Relaxed structures from a DFT study of Zr on Si's site next to interstitial Cu in SiO2 (P3221)

They can include metastable forms and reference structures, such as a clean host or a free molecule. Learned potentials proposed many of the starting structures, and made any amorphous part.

A periodic cell (CuO96Si47Zr, charge +2, net moment 1 μB), relaxed in HSE06:
145
Lattice="-12.4556 4.3147 0 -2.4911 -12.9442 0 7.4733 4.3147 10.9336" pbc="T T T"
Si -8.644 -6.371 0.006
Si -3.689 -6.348 0.019
Si -11.17 -2.098 0.017
Si -6.117 -2.098 0.036
Si -6.058 -10.745 0.071
Si -13.771 -6.103 0.213
O -12.118 2.562 0.548
O -12.207 -6.088 0.608
O -7.227 -6.142 0.713
O -2.253 -6.127 0.712
O -4.678 -1.907 0.731
O -9.733 -1.809 0.684
O -7.08 2.418 0.654
O -4.663 -10.444 0.802
O -9.668 1.916 1.045
O -4.743 -6.867 1.131
O -9.751 -6.83 1.072
O -7.222 -2.486 1.141
O -4.631 1.657 1.147
O -12.224 -2.557 1.151
O -2.148 -2.525 1.174
O -2.171 -10.761 1.523
Si -11.116 2.101 1.748
Si -1.193 -6.567 1.842
Si -11.174 -6.541 1.776
Si -8.668 -2.258 1.81
Si -6.063 1.936 1.822
Si -6.151 -6.571 1.852
Si -3.59 -2.26 1.868
Si -3.691 -10.726 2.06
O -11.665 -7.918 2.444
O -11.633 0.738 2.42
O -9.143 -3.633 2.503
O -6.631 0.596 2.499
O -6.667 -7.9 2.597
O -1.723 -7.888 2.596
O -4.054 -3.574 2.685
O -1.577 0.813 2.74
O -11.064 -5.38 2.884
O -5.97 -5.378 2.924
O -1.019 -5.387 2.934
O -8.588 -1.1 2.93
O 1.43 -1.075 2.876
O -3.469 -1.023 2.896
O -5.955 3.109 2.903
O -3.745 -9.525 3.142
Si -7.63 -8.667 3.641
Si -10.087 -4.323 3.61
Si -0.049 -4.282 3.585
Si -7.636 0.001 3.614
Si -10.08 4.339 3.592
Si -5.097 -4.271 3.696
Si -2.595 0.04 3.725
Si -2.619 -8.545 3.761
O -8.738 -7.653 4.235
O -8.55 1.161 4.248
O -6.099 -3.184 4.347
O 1.443 1.122 4.296
O -10.979 -3.214 4.369
O -0.972 -3.206 4.36
O -3.58 1.102 4.426
O -3.379 -7.387 4.586
O -9.173 -5.084 4.695
O 0.948 -4.963 4.661
O -9.152 3.65 4.716
O -1.66 -9.316 4.794
O -6.768 -0.669 4.795
O -4.231 3.639 4.815
O -4.258 -4.939 4.922
O -1.732 -0.726 4.864
Si -8.763 -6.491 5.351
Si 1.363 -6.319 5.416
Si 1.298 2.234 5.448
Si -8.667 2.278 5.406
Si -1.169 -2.086 5.495
Si -6.225 -2.02 5.451
Si -3.722 2.282 5.524
Si -3.758 -6.274 5.65
O -7.254 -6.382 5.915
O -4.754 -1.718 6.068
O -7.25 2.501 6.135
O -9.721 -1.782 6.229
O 2.7 2.488 6.191
O -2.291 2.566 6.213
O 0.198 -1.829 6.288
O 0.176 -6.689 6.478
O 2.718 -2.527 6.515
O 0.198 1.719 6.505
O -2.429 -5.877 6.574
O -2.277 -2.625 6.594
O -7.26 6.08 6.566
O -4.82 -6.801 6.74
O -7.187 -2.486 6.67
O -4.774 1.803 6.651
Si -6.378 -6.803 7.184
Si -3.708 -2.144 7.182
Si -1.148 -6.587 7.326
Si 1.357 -2.269 7.317
Si -8.646 -2.242 7.345
Si -6.235 2.013 7.292
Si -1.184 2.036 7.256
Si 3.786 2.047 7.295
O -4.23 -3.542 7.921
O -6.726 0.621 7.946
O -4.288 4.754 7.874
O -1.572 -7.953 8.011
O 0.922 -3.662 8.05
O -9.081 -3.65 7.991
O -1.691 0.689 7.973
O 3.324 0.702 8.045
O -6.581 -5.654 8.315
Cu -2.704 -4.543 8.387
O -3.554 -1.079 8.356
O -0.936 3.161 8.385
O 3.933 3.243 8.372
O -1.001 -5.408 8.519
O 3.91 -5.446 8.513
O 1.508 -1.147 8.453
O -6.189 3.102 8.486
Si 2.414 -8.647 9.094
Si -2.602 0.004 9.099
Si -7.652 0.06 9.141
Si -5.185 4.192 9.107
Si -0.006 4.227 9.119
Zr -5.566 -4.358 9.231
Si 0.06 -4.304 9.224
Si 2.395 0.002 9.158
O 3.845 -3.114 9.749
O 1.536 -7.492 9.802
O -1.037 -3.269 9.82
O 1.404 1.072 9.836
O -0.978 5.299 9.829
O -6.038 5.364 9.809
O -3.555 1.043 9.853
O -3.858 -5.121 10.007
O -6.55 -3.006 10.098
O -1.641 -0.742 10.157
O -4.204 3.555 10.214
O 0.957 3.599 10.233
O 5.806 3.575 10.215
O 3.308 -0.631 10.326
O 0.901 -5.031 10.351
O -6.726 -0.452 10.372
Si 6.316 2.219 10.909
Si -1.028 6.479 10.912

A periodic cell (CuO96Si47Zr, charge +1), relaxed in HSE06:
145
Lattice="-12.4556 4.3147 0 -2.4911 -12.9442 0 7.4733 4.3147 10.9336" pbc="T T T"
Si -6.086 -10.73 0.005
Si -8.651 -6.356 0.013
Si -3.711 -6.326 -0.001
Si -11.191 -2.089 0.038
Si -6.166 -2.069 0.021
Si -13.77 -6.104 0.147
Si -8.645 2.112 0.094
O -12.222 -6.057 0.61
O -12.151 2.468 0.624
O -4.695 -10.412 0.74
O -7.252 -6.101 0.743
O -2.284 -6.108 0.713
O -4.73 -1.866 0.719
O -9.763 -1.798 0.721
O -7.18 2.379 0.691
O -9.776 -6.84 1.054
O -4.77 -6.849 1.103
O -2.213 -2.553 1.114
O -7.255 -2.514 1.123
O -4.678 1.689 1.074
O -12.26 -2.54 1.16
O -9.702 1.68 1.217
O -2.197 -10.809 1.43
Si -1.24 -6.588 1.847
Si -11.199 -6.546 1.766
Si -8.682 -2.262 1.824
Si -3.635 -2.275 1.833
Si -6.094 1.925 1.798
Si -11.16 2.013 1.829
Si -6.166 -6.567 1.852
Si -3.712 -10.766 1.967
O -11.711 -7.916 2.436
O -1.771 -7.939 2.549
O -9.163 -3.634 2.515
O 0.748 -3.641 2.517
O -6.599 0.575 2.508
O -6.672 -7.921 2.56
O -4.108 -3.601 2.619
O -1.633 0.757 2.584
O -11.06 -5.403 2.891
O -5.998 -5.398 2.947
O -8.564 -1.113 2.948
O -3.491 -1.071 2.897
O 1.411 -1.11 2.907
O -5.964 3.096 2.881
O -1.091 -5.451 2.987
O -3.756 -9.62 3.1
Si -7.625 -8.688 3.614
Si -10.09 -4.343 3.625
Si -7.61 -0.01 3.625
Si -10.105 4.327 3.592
Si -2.68 -8.585 3.717
Si -0.13 -4.352 3.664
Si -5.1 -4.288 3.69
Si -2.582 0.017 3.656
O -8.727 -7.671 4.213
O 1.425 1.111 4.313
O -8.522 1.155 4.257
O -10.987 -3.257 4.405
O -1.041 -3.251 4.404
O -6.077 -3.187 4.359
O -3.541 1.088 4.385
O -3.54 -7.447 4.454
O -9.143 -5.104 4.683
O 0.863 -5.035 4.739
O -1.628 -0.696 4.744
O -9.138 3.654 4.696
O -1.711 -9.319 4.778
O -6.739 -0.673 4.804
O -4.222 3.612 4.779
O -4.229 -4.959 4.876
Si -8.738 -6.515 5.336
Si 1.281 2.247 5.447
Si -8.636 2.293 5.396
Si 1.346 -6.379 5.481
Si -6.178 -2.018 5.465
Si -1.138 -2.044 5.463
Si -3.7 2.259 5.487
Si -3.719 -6.317 5.573
O -7.231 -6.432 5.899
O -4.71 -1.706 6.063
O -7.208 2.528 6.103
O -9.691 -1.804 6.208
O 0.281 -1.794 6.175
O 2.698 2.511 6.169
O -2.278 2.557 6.186
O -2.301 -6.035 6.299
O 2.774 -2.49 6.535
O 0.207 1.747 6.54
O -7.263 6.062 6.53
O 0.244 -6.787 6.597
O -2.211 -2.451 6.6
O -4.753 1.777 6.613
O -4.771 -6.809 6.703
O -7.154 -2.478 6.678
Si -6.322 -6.816 7.164
Si -3.668 -2.15 7.197
Si -1.166 -6.55 7.316
Si -8.619 -2.238 7.338
Si 1.374 -2.227 7.274
Si -6.208 2.016 7.263
Si -1.191 2.062 7.269
Si 3.792 2.056 7.264
O -4.19 -3.532 7.881
O -6.729 0.64 7.922
O -4.233 4.736 7.861
O -9.046 -3.644 7.995
O 0.924 -3.603 8.006
O -1.705 0.72 7.992
O 3.32 0.718 8.02
O -1.632 -7.88 8.074
O -6.551 -5.676 8.283
O 3.974 3.236 8.348
O -1.003 -5.349 8.43
O -3.581 -1.059 8.375
O 1.48 -1.095 8.41
O -0.984 3.207 8.38
O 3.911 -5.424 8.492
O -6.147 3.102 8.457
Si 2.446 -8.655 9.085
Zr -5.509 -4.326 9.129
Cu -2.735 -4.307 9.127
Si 0.04 -4.302 9.132
Si -2.621 0.012 9.105
Si 2.375 0.035 9.131
Si -7.653 0.082 9.121
Si -5.152 4.199 9.085
Si -0.084 4.294 9.137
O 3.845 -3.086 9.725
O 1.54 -7.524 9.787
O -0.998 -3.255 9.843
O 1.395 1.122 9.8
O -1.091 5.337 9.848
O -6.027 5.365 9.771
O -3.563 1.052 9.877
O -6.513 -2.956 9.987
O -1.649 -0.73 10.161
O -4.206 3.564 10.224
O 5.84 3.566 10.207
O 0.904 -5.031 10.253
O 3.276 -0.612 10.302
O 0.855 3.632 10.264
O -4.169 -5.123 10.357
O -6.732 -0.419 10.36
Si 6.314 2.193 10.902

A periodic cell (CuO96Si47Zr, charge +2, net moment 1 μB), relaxed in DD-r2SCAN (41.7% exact exchange):
145
Lattice="-12.2604 4.2471 0 -2.4521 -12.7414 0 7.3562 4.2471 10.7833" pbc="T T T"
Si -3.612 -6.234 0
Si -10.957 -2.024 0.002
Si -5.98 -2.041 0.027
Si -5.934 -10.575 0.084
Si -13.547 -5.977 0.188
O -11.822 2.563 0.437
O -11.981 -6.003 0.526
O -7.058 -6.057 0.644
O -2.165 -6.029 0.642
O -9.511 -1.76 0.629
O -6.896 2.347 0.615
O -4.525 -1.875 0.667
O -4.52 -10.31 0.76
O -4.612 -6.775 1.132
O -9.553 -6.723 1.068
O -9.451 1.847 1.091
O -11.97 -2.487 1.153
O -7.039 -2.443 1.156
O -2.021 -2.444 1.181
O -4.485 1.613 1.193
O -2.075 -10.594 1.521
Si -10.989 -6.453 1.717
Si -10.917 2.062 1.703
Si -6.032 -6.492 1.807
Si -1.152 -6.475 1.796
Si -8.498 -2.242 1.773
Si -3.485 -2.235 1.829
Si -5.934 1.864 1.81
Si -3.59 -10.589 2.035
O -11.527 0.73 2.322
O -11.5 -7.825 2.35
O -9.006 -3.621 2.401
O -6.532 0.531 2.44
O -6.582 -7.813 2.514
O -1.691 -7.799 2.509
O -3.973 -3.555 2.595
O -1.522 0.754 2.696
O -10.927 -5.316 2.834
O 1.381 -1.071 2.839
O -5.881 -5.321 2.887
O -1.04 -5.326 2.91
O -8.467 -1.131 2.927
O -3.418 -1.036 2.883
O -5.88 3.012 2.904
O -3.681 -9.407 3.114
Si -9.958 -4.246 3.525
Si -0.103 -4.19 3.517
Si -9.942 4.285 3.521
Si -7.534 -8.531 3.584
Si -5.024 -4.194 3.62
Si -7.536 -0.005 3.568
Si -2.581 -8.396 3.695
Si -2.56 0.04 3.687
O -8.633 -7.501 4.131
O -8.435 1.177 4.148
O -10.823 -3.099 4.225
O -6.016 -3.084 4.215
O 1.409 1.158 4.189
O -1.028 -3.122 4.272
O -3.53 1.14 4.318
O -3.335 -7.211 4.457
O -9.072 -4.967 4.642
O 0.905 -4.817 4.597
O -9.026 3.633 4.658
O -1.637 -9.114 4.762
O -6.681 -0.618 4.771
O -4.179 3.633 4.776
O -4.211 -4.809 4.875
O -1.753 -0.69 4.871
Si -8.62 -6.365 5.256
Si 1.348 -6.177 5.303
Si -8.517 2.269 5.318
Si -6.126 -1.979 5.364
Si 1.305 2.231 5.364
Si -3.642 2.28 5.441
Si -1.183 -2.057 5.45
Si -3.688 -6.143 5.559
O -7.103 -6.27 5.76
O -4.659 -1.715 5.964
O -7.091 2.473 6.007
O -9.535 -1.723 6.08
O -2.203 2.543 6.092
O 2.721 2.456 6.061
O 0.207 -1.841 6.186
O 0.206 -6.584 6.379
O 2.717 -2.474 6.445
O 0.253 1.695 6.439
O -2.368 -5.772 6.471
O -7.087 5.986 6.504
O -4.72 -6.701 6.645
O -2.242 -2.621 6.567
O -7.062 -2.472 6.574
O -4.652 1.776 6.578
Si -6.275 -6.705 7.042
Si -3.687 -2.155 7.119
Si -1.144 1.979 7.148
Si -1.113 -6.503 7.214
Si 1.348 -2.266 7.22
Si -8.515 -2.214 7.215
Si -6.119 1.967 7.176
Si 3.749 1.984 7.188
O -4.245 4.656 7.708
O -9.003 -3.609 7.816
O -6.632 0.582 7.792
O -1.687 0.628 7.798
O -1.561 -7.872 7.851
O 0.93 -3.663 7.924
O -4.217 -3.526 7.854
O 3.256 0.632 7.876
O -6.519 -5.583 8.168
Cu -2.665 -4.48 8.305
O -3.547 -1.088 8.277
O -0.929 3.052 8.315
O 3.854 3.131 8.306
O -0.974 -5.373 8.43
O 3.829 -5.384 8.399
O 1.452 -1.167 8.368
O -6.1 3.022 8.387
Si 2.35 -8.51 8.957
Si -2.583 0.002 8.954
Si 2.337 -0.005 9.019
Si -7.552 0.064 8.993
Si -5.112 4.133 8.96
Si -0.012 4.152 8.988
Si 0.066 -4.263 9.102
Zr -5.549 -4.345 9.19
O 1.481 -7.355 9.645
O -1.032 -3.212 9.64
O 3.763 -3.029 9.561
O -5.953 5.316 9.634
O -3.499 1.078 9.674
O 1.379 1.1 9.656
O -0.97 5.241 9.658
O -3.792 -5.023 9.928
O -6.508 -2.904 9.916
O -1.621 -0.705 10.019
O -4.127 3.557 10.08
O 0.95 3.588 10.121
O 5.742 3.577 10.074
O 3.238 -0.589 10.204
O -6.64 -0.39 10.243
O 0.885 -4.93 10.265
Si 6.264 2.224 10.731
Si -1.13 -2.016 10.764
Si -0.977 6.374 10.776

A periodic cell (CuO96Si47Zr, charge +1), relaxed in DD-r2SCAN (41.7% exact exchange):
145
Lattice="-12.2604 4.2471 0 -2.4521 -12.7414 0 7.3562 4.2471 10.7833" pbc="T T T"
Si -5.957 -10.546 0.017
Si -8.481 -6.235 0.005
Si -3.627 -6.197 0
Si -10.988 -2.032 0.034
Si -6.039 -2.004 0.021
Si -13.536 -5.977 0.148
Si -8.489 2.112 0.089
O -11.986 -5.96 0.555
O -11.897 2.436 0.568
O -7.016 2.356 0.643
O -4.551 -10.269 0.707
O -7.08 -5.994 0.706
O -2.191 -5.992 0.668
O -9.548 -1.771 0.674
O -4.591 -1.818 0.67
O -9.574 -6.743 1.052
O -4.633 -6.74 1.125
O -7.074 -2.472 1.147
O -2.115 -2.514 1.13
O -4.55 1.666 1.103
O -12.013 -2.495 1.175
O -9.494 1.65 1.231
O -2.098 -10.632 1.451
Si -11.003 -6.465 1.725
Si -6.042 -6.487 1.83
Si -1.197 -6.493 1.82
Si -8.515 -2.251 1.797
Si -3.549 -2.256 1.805
Si -5.982 1.877 1.773
Si -10.959 1.963 1.797
Si -3.613 -10.622 1.952
O -11.542 -7.826 2.36
O -9.016 -3.628 2.432
O 0.724 -3.619 2.437
O -6.52 0.528 2.433
O -6.576 -7.844 2.48
O -1.757 -7.837 2.482
O -4.06 -3.581 2.54
O -1.583 0.7 2.537
O -10.898 -5.353 2.869
O -8.444 -1.141 2.948
O -3.435 -1.091 2.896
O 1.377 -1.126 2.896
O -5.893 3.007 2.886
O -5.914 -5.358 2.953
O -1.086 -5.393 2.981
O -3.7 -9.502 3.089
Si -9.959 4.263 3.537
Si -7.521 -8.553 3.562
Si -9.943 -4.274 3.562
Si -0.143 -4.271 3.611
Si -5.031 -4.22 3.641
Si -7.507 -0.012 3.575
Si -2.546 0.018 3.618
Si -2.648 -8.442 3.67
O -8.6 -7.508 4.117
O 1.388 1.127 4.225
O -8.402 1.166 4.173
O -10.82 -3.15 4.283
O -5.995 -3.104 4.271
O -1.041 -3.144 4.298
O -3.495 1.121 4.278
O -3.496 -7.291 4.373
O -1.681 -9.13 4.744
O -9.019 -4.983 4.657
O 0.838 -4.901 4.71
O -8.992 3.638 4.651
O -4.168 3.599 4.747
O -4.158 -4.832 4.84
O -6.635 -0.623 4.767
O -1.629 -0.64 4.751
Si -8.576 -6.39 5.26
Si -8.468 2.284 5.318
Si 1.352 -6.25 5.391
Si -6.057 -1.964 5.392
Si -1.106 -1.994 5.404
Si 1.293 2.237 5.372
Si -3.615 2.251 5.409
Si -3.635 -6.185 5.506
O -7.065 -6.325 5.775
O -4.583 -1.679 5.949
O -7.029 2.492 5.98
O 2.726 2.473 6.038
O -9.481 -1.766 6.08
O 0.326 -1.772 6.067
O -2.182 2.527 6.063
O -2.21 -5.925 6.194
O 0.299 -6.694 6.523
O 2.796 -2.429 6.483
O 0.27 1.733 6.494
O -7.081 5.958 6.477
O -4.654 -6.684 6.647
O -6.988 -2.433 6.624
O -2.131 -2.442 6.555
O -4.617 1.742 6.553
Si -6.206 -6.726 7.056
Si -3.598 -2.151 7.105
Si -1.111 -6.47 7.217
Si -8.462 -2.206 7.236
Si 1.384 -2.211 7.18
Si -6.078 1.965 7.158
Si -1.148 2.012 7.17
Si 3.764 1.999 7.161
O -4.168 4.625 7.719
O -4.151 -3.52 7.752
O -6.626 0.599 7.784
O -1.691 0.666 7.833
O -1.615 -7.804 7.916
O -8.913 -3.606 7.856
O 0.935 -3.597 7.861
O 3.255 0.663 7.868
O -6.494 -5.624 8.18
O -3.535 -1.091 8.296
O 1.437 -1.114 8.339
O -0.99 3.116 8.314
O 3.905 3.147 8.268
O -0.957 -5.317 8.359
O 3.831 -5.35 8.399
O -6.051 3.019 8.365
Si 2.398 -8.515 8.961
Zr -5.476 -4.259 9.013
Cu -2.667 -4.235 9.001
Si 0.063 -4.24 9.012
Si -2.593 0.011 8.973
Si 2.323 0.039 9.006
Si -7.544 0.093 8.995
Si -5.076 4.135 8.955
Si -0.098 4.231 9.011
O 1.5 -7.373 9.626
O 3.778 -2.991 9.561
O 1.368 1.156 9.63
O -5.947 5.309 9.601
O -0.958 -3.164 9.667
O -3.521 1.077 9.699
O -1.081 5.309 9.67
O -6.457 -2.862 9.836
O -1.626 -0.675 10.052
O 5.751 3.549 10.096
O -4.14 3.555 10.114
O -4.121 -4.997 10.246
O 0.911 -4.908 10.164
O 3.214 -0.557 10.195
O -6.636 -0.363 10.246
O 0.829 3.625 10.162
Si 6.243 2.176 10.746

A periodic cell (CuO96Si47Zr, charge +2, net moment 1 μB), relaxed in r2SCAN:
145
Lattice="-12.2978 4.2601 0 -2.4596 -12.7802 0 7.3787 4.2601 10.8319" pbc="T T T"
Si -3.617 -6.242 0.003
Si -10.981 -2.015 -0.001
Si -5.994 -2.042 0.021
Si -8.337 2.137 0.006
Si -5.946 -10.595 0.081
Si -13.575 -5.99 0.177
O -11.826 2.584 0.414
O -11.991 -6.023 0.503
O -7.052 -6.046 0.637
O -2.145 -6.031 0.625
O -4.514 -1.864 0.638
O -9.509 -1.755 0.608
O -6.874 2.338 0.606
O -4.496 -10.331 0.717
O -9.553 -6.749 1.108
O -9.449 1.842 1.128
O -4.597 -6.799 1.166
O -11.979 -2.499 1.178
O -7.031 -2.473 1.181
O -2 -2.449 1.203
O -4.453 1.62 1.239
O -2.051 -10.654 1.528
Si -11.019 -6.482 1.729
Si -10.942 2.06 1.714
Si -6.044 -6.518 1.821
Si -1.148 -6.501 1.803
Si -8.514 -2.262 1.78
Si -3.493 -2.251 1.829
Si -5.931 1.853 1.835
Si -3.589 -10.64 2.022
O -11.543 -7.874 2.35
O -11.564 0.706 2.308
O -9.04 -3.659 2.392
O -6.532 0.495 2.448
O -6.608 -7.867 2.498
O -1.695 -7.849 2.5
O -3.991 -3.6 2.566
O -1.532 0.72 2.661
O -5.927 -5.356 2.937
O -1.064 -5.357 2.946
O -10.993 -5.343 2.868
O -3.459 -1.063 2.92
O 1.357 -1.088 2.874
O -8.503 -1.151 2.957
O -5.927 3.003 2.95
O -3.702 -9.464 3.128
Si -10.006 -4.255 3.541
Si -0.118 -4.198 3.533
Si -9.99 4.3 3.545
Si -7.568 -8.555 3.602
Si -5.047 -4.203 3.633
Si -7.561 -0.009 3.592
Si -2.602 -8.426 3.704
Si -2.579 0.041 3.691
O -8.677 -7.503 4.134
O -8.473 1.198 4.142
O -10.884 -3.083 4.219
O -6.042 -3.067 4.212
O 1.383 1.179 4.196
O -1.06 -3.102 4.255
O -3.56 1.164 4.301
O -3.389 -7.22 4.433
O 0.892 -4.797 4.649
O -9.11 -4.95 4.688
O -9.067 3.667 4.708
O -1.654 -9.112 4.813
O -6.709 -0.594 4.831
O -4.192 3.672 4.817
O -4.219 -4.788 4.911
O -1.754 -0.653 4.905
Si -8.64 -6.368 5.282
Si 1.357 -6.181 5.329
Si -8.537 2.282 5.344
Si -6.139 -1.978 5.399
Si 1.312 2.252 5.396
Si -1.181 -2.045 5.465
Si -3.646 2.293 5.458
Si -3.697 -6.152 5.57
O -7.099 -6.272 5.761
O -4.657 -1.708 5.997
O -7.087 2.496 6.015
O -9.533 -1.705 6.077
O 2.76 2.478 6.063
O -2.183 2.554 6.094
O 0.239 -1.832 6.176
O 0.247 -6.625 6.447
O -2.337 -5.786 6.455
O 2.754 -2.505 6.498
O 0.285 1.696 6.509
O -2.229 -2.626 6.603
O -7.066 -2.504 6.622
O -4.641 1.764 6.619
O -7.078 5.997 6.559
O -4.71 -6.72 6.693
Si -6.287 -6.723 7.067
Si -1.11 -6.543 7.249
Si 1.354 -2.29 7.247
Si -8.541 -2.229 7.245
Si -3.689 -2.181 7.165
Si -6.128 1.966 7.206
Si -1.147 1.97 7.186
Si 3.766 1.975 7.22
O -4.249 4.658 7.729
O -9.064 -3.638 7.821
O -6.656 0.564 7.808
O -1.703 0.593 7.81
O -1.582 -7.936 7.857
O 0.912 -3.71 7.925
O -4.252 -3.583 7.867
O 3.257 0.596 7.877
O -6.568 -5.596 8.204
Cu -2.714 -4.553 8.343
O 1.43 -1.197 8.425
O -3.575 -1.13 8.362
O -6.125 3.02 8.438
O -0.977 3.042 8.384
O 3.84 3.109 8.375
O -1.003 -5.424 8.501
O 3.82 -5.413 8.453
Si 2.335 -8.536 8.997
Si -2.604 -0.001 9.002
Si -7.584 0.065 9.032
Si -5.13 4.153 9
Si -0.038 4.162 9.028
Si 0.045 -4.272 9.143
Si 2.331 -0.012 9.052
Zr -5.577 -4.379 9.261
O 3.754 -3.028 9.594
O 1.444 -7.37 9.675
O -1.039 -3.193 9.679
O -3.536 1.106 9.689
O 1.364 1.12 9.669
O -0.998 5.288 9.674
O -5.993 5.351 9.656
O -6.546 -2.894 9.924
O -3.787 -4.993 10.031
O -1.629 -0.663 10.105
O -4.136 3.606 10.148
O 5.763 3.624 10.134
O 0.932 3.623 10.189
O 0.885 -4.92 10.325
O 3.243 -0.568 10.264
O -6.651 -0.365 10.298
Si -1.125 -2.002 10.824
Si 6.29 2.247 10.774

A periodic cell (CuO96Si47Zr, charge +1), relaxed in r2SCAN:
145
Lattice="-12.2978 4.2601 0 -2.4596 -12.7802 0 7.3787 4.2601 10.8319" pbc="T T T"
Si -5.974 -10.559 0.016
Si -8.519 -6.25 0.008
Si -3.629 -6.209 0.003
Si -11.016 -2.024 0.032
Si -6.054 -2.001 0.019
Si -13.558 -5.995 0.14
Si -8.491 2.128 0.104
O -11.992 -5.97 0.55
O -9.547 -1.77 0.648
O -4.582 -1.803 0.647
O -11.911 2.447 0.561
O -6.992 2.351 0.636
O -4.532 -10.265 0.662
O -7.077 -6.02 0.662
O -2.172 -5.993 0.658
O -9.576 -6.774 1.103
O -4.62 -6.771 1.154
O -12.022 -2.508 1.203
O -7.068 -2.497 1.174
O -2.101 -2.534 1.157
O -4.517 1.676 1.158
O -9.492 1.65 1.264
O -2.08 -10.701 1.452
Si -11.033 -6.495 1.753
Si -6.063 -6.521 1.827
Si -1.192 -6.519 1.832
Si -8.535 -2.269 1.804
Si -3.56 -2.274 1.81
Si -5.979 1.87 1.804
Si -10.984 1.957 1.81
Si -3.617 -10.67 1.931
O -11.582 -7.876 2.371
O -9.053 -3.663 2.426
O 0.738 -3.667 2.429
O -6.523 0.498 2.446
O -6.606 -7.9 2.46
O -1.759 -7.887 2.474
O -4.091 -3.627 2.513
O -1.615 0.672 2.48
O -10.959 -5.384 2.92
O 1.357 -1.15 2.94
O -3.472 -1.123 2.941
O -5.943 3.003 2.94
O -5.979 -5.389 2.973
O -1.107 -5.424 3.022
O -8.488 -1.157 2.977
O -3.716 -9.564 3.103
Si -7.554 -8.574 3.584
Si -9.989 -4.279 3.588
Si -0.15 -4.28 3.629
Si -5.071 -4.238 3.644
Si -7.538 -0.015 3.6
Si -2.565 0.023 3.615
Si -10.007 4.272 3.57
Si -2.667 -8.476 3.678
O -8.632 -7.5 4.13
O 1.359 1.141 4.239
O -8.445 1.184 4.176
O -10.882 -3.133 4.286
O -6.039 -3.099 4.266
O -1.06 -3.12 4.281
O -3.526 1.143 4.265
O -3.549 -7.311 4.35
O -9.05 -4.958 4.713
O -9.032 3.669 4.713
O -1.694 -9.131 4.792
O 0.831 -4.879 4.769
O -6.669 -0.605 4.824
O -1.609 -0.588 4.766
O -4.175 3.64 4.788
O -4.184 -4.833 4.862
Si -8.59 -6.385 5.297
Si 1.359 -6.254 5.426
Si -6.072 -1.968 5.419
Si -1.082 -1.964 5.405
Si -8.489 2.293 5.354
Si -3.617 2.266 5.428
Si 1.3 2.255 5.406
Si -3.648 -6.205 5.51
O -7.058 -6.31 5.799
O -4.571 -1.675 5.949
O 0.377 -1.754 6.048
O -7.024 2.51 5.994
O 2.763 2.494 6.044
O -9.482 -1.759 6.088
O -2.16 2.539 6.066
O -2.189 -5.948 6.165
O 2.836 -2.465 6.548
O -7.072 5.973 6.538
O 0.326 -6.72 6.59
O -2.089 -2.414 6.59
O -4.604 1.733 6.596
O 0.301 1.739 6.566
O -4.64 -6.72 6.69
O -6.984 -2.464 6.676
Si -6.209 -6.747 7.094
Si -3.584 -2.157 7.12
Si -1.124 -6.506 7.238
Si 1.392 -2.229 7.208
Si -6.085 1.963 7.193
Si -1.15 2.008 7.21
Si 3.78 1.995 7.198
Si -8.481 -2.226 7.272
O -4.122 -3.573 7.719
O -4.178 4.622 7.741
O -6.64 0.576 7.805
O -1.704 0.636 7.848
O -1.641 -7.861 7.92
O -8.958 -3.642 7.875
O 0.901 -3.631 7.866
O 3.258 0.63 7.876
O -6.501 -5.651 8.246
O 3.887 3.134 8.34
O -1.019 -5.347 8.407
O -3.576 -1.116 8.352
O 1.413 -1.138 8.396
O -6.079 3.016 8.423
O -1.039 3.11 8.384
O 3.829 -5.381 8.455
Si 2.384 -8.541 9.01
Zr -5.449 -4.269 9.045
Cu -2.739 -4.26 9.032
Si 0.022 -4.254 9.044
Si -2.623 0.01 9.013
Si 2.317 0.034 9.043
Si -7.568 0.091 9.038
Si -5.099 4.156 8.999
Si -0.123 4.244 9.052
O 3.777 -2.992 9.593
O -5.991 5.346 9.624
O 1.468 -7.379 9.656
O -1.023 -3.167 9.685
O -3.565 1.104 9.713
O 1.353 1.174 9.651
O -1.107 5.355 9.696
O -6.459 -2.854 9.841
O -1.654 -0.651 10.128
O 0.882 -4.898 10.223
O -4.153 3.604 10.185
O 5.76 3.592 10.173
O 0.817 3.66 10.226
O 3.219 -0.539 10.256
O -6.646 -0.343 10.307
O -4.1 -4.967 10.352
Si 6.267 2.195 10.798
